DFT results

Within a fit to the RPA's screening (on r²SCAN's bands), β-silver mercury iodide is found to have an inverse screening length of 1.16 Å⁻¹. Within a fit to the RPA's screening (on r²SCAN's bands), TlCdBr3 [Cmcm] is found to have an inverse screening length of 1.20 Å⁻¹. Within a fit to the RPA's screening (on r²SCAN's bands), W₃O₄Cl₈ [P1] is found to have an inverse screening length of 1.22 Å⁻¹. CsZn4P3 [P4/mmm] was studied in a fit to the RPA's screening (on r²SCAN's bands), where its inverse screening length equals 1.24 Å⁻¹. Hg2TeBr6 [P1] was studied in a fit to the RPA's screening (on r²SCAN's bands), where its inverse screening length equals 1.17 Å⁻¹. BiSn₂Se₂I₃ [Cmc2₁] was studied in a fit to the RPA's screening (on r²SCAN's bands), where its inverse screening length equals 1.16 Å⁻¹. Tl₂SiCl₆ [P6₃mc] was studied in a fit to the RPA's screening (on r²SCAN's bands), where its inverse screening length equals 1.28 Å⁻¹. Cs₂Se (cesium selenide) [I4/mmm] was studied in a fit to the RPA's screening (on r²SCAN's bands), where its inverse screening length equals 1.08 Å⁻¹. Within a fit to the RPA's screening (on r²SCAN's bands), BaCd₂P₂ [P-3m1] is found to have an inverse screening length of 1.24 Å⁻¹. Cs5(N3)Se2 [I4/mcm] was studied in a fit to the RPA's screening (on r²SCAN's bands), where its inverse screening length equals 1.06 Å⁻¹. Within a fit to the RPA's screening (on r²SCAN's bands), chalcopyrite zinc silicon phosphide is found to have an inverse screening length of 1.27 Å⁻¹. Rb2Hg3Se4 [Ibam] was studied in a fit to the RPA's screening (on r²SCAN's bands), where its inverse screening length equals 1.18 Å⁻¹. orthorhombic BaZn₂As₂ was studied in a fit to the RPA's screening (on r²SCAN's bands), where its inverse screening length equals 1.24 Å⁻¹. Within a fit to the RPA's screening (on r²SCAN's bands), cubic potassium hexabromotellurate [Fm-3m] is found to have an inverse screening length of 1.14 Å⁻¹. Within a fit to the RPA's screening (on r²SCAN's bands), BaPb(CO₃)₂ [Pm] is found to have an inverse screening length of 1.38 Å⁻¹. Li₃AlP₂ [I-42d] was studied in a fit to the RPA's screening (on r²SCAN's bands), where its inverse screening length equals 1.17 Å⁻¹. Within a fit to the RPA's screening (on r²SCAN's bands), GeAs₂Te₄ [R-3m] is found to have an inverse screening length of 1.20 Å⁻¹. Within a fit to the RPA's screening (on r²SCAN's bands), γ-In2Se3 [P61] is found to have an inverse screening length of 1.17 Å⁻¹. Within a fit to the RPA's screening (on r²SCAN's bands), Cs2Si2S5 [I-42m] is found to have an inverse screening length of 1.19 Å⁻¹. ordered PbSe₀.₅S₀.₅ [R-3m] was studied in a fit to the RPA's screening (on r²SCAN's bands), where its inverse screening length equals 1.19 Å⁻¹. Within a fit to the RPA's screening (on r²SCAN's bands), SrLa2H8 [I4/mmm] is found to have an inverse screening length of 1.27 Å⁻¹. Within a fit to the RPA's screening (on r²SCAN's bands), InSnBr3 [R3c] is found to have an inverse screening length of 1.13 Å⁻¹. LiMgH₃ [R3c] was studied in a fit to the RPA's screening (on r²SCAN's bands), where its inverse screening length equals 1.17 Å⁻¹. Within a fit to the RPA's screening (on r²SCAN's bands), NaAlS₂ [I-42d] is found to have an inverse screening length of 1.18 Å⁻¹. Within a fit to the RPA's screening (on r²SCAN's bands), α-cadmium diphosphide is found to have an inverse screening length of 1.21 Å⁻¹. NaAgI₂ [I4₁/amd] was studied in a fit to the RPA's screening (on r²SCAN's bands), where its inverse screening length equals 1.18 Å⁻¹. RbCl [Pm-3m] was studied in a fit to the RPA's screening (on r²SCAN's bands), where its inverse screening length equals 1.31 Å⁻¹. ordered BeTe₀.₂₅Se₀.₇₅ [I-42m] was studied in a fit to the RPA's screening (on r²SCAN's bands), where its inverse screening length equals 1.27 Å⁻¹. Within a fit to the RPA's screening (on r²SCAN's bands), RbAgSe [P6₃/mmc] is found to have an inverse screening length of 1.17 Å⁻¹. Within a fit to the RPA's screening (on r²SCAN's bands), Cs₂PSe₅ [P-1] is found to have an inverse screening length of 1.14 Å⁻¹. Within a fit to the RPA's screening (on r²SCAN's bands), La2ICl2 [C2/m] is found to have an inverse screening length of 1.18 Å⁻¹. Cu₂ZnB₂S₅ [P1] was studied in a fit to the RPA's screening (on r²SCAN's bands), where its inverse screening length equals 1.35 Å⁻¹.